DFT results

Within DFT-r2SCAN, lanthanum gadolinium oxide (space group No. 13) is found to have a magnetic moment of 1.40 μB per atom.
MnZn (space group No. 123) (spins parallel) was studied in DFT (LDA), where its magnetic moment equals 1.36 μB per atom.
Within rVV10, C₁₂H₁₁Cl₃CoN₆ (space group No. 2) (at 0.5 GPa) is found to have a magnetic moment of 0.09 μB per atom.
FeZnPb₂O₆ (space group No. 146) (-1.5% uniaxial strain along [0001]) was studied in DFT-HSE06, where its magnetic moment equals 0.40 μB per atom.